Computed values

compound	space group	theory	remark	ω_max(Γ) [cm⁻¹]
Co3AgCu4	No. 10	EAM (force field)	without LO-TO splitting	280
NaInHfF6	No. 149	DFT-PBEsol	without LO-TO splitting	577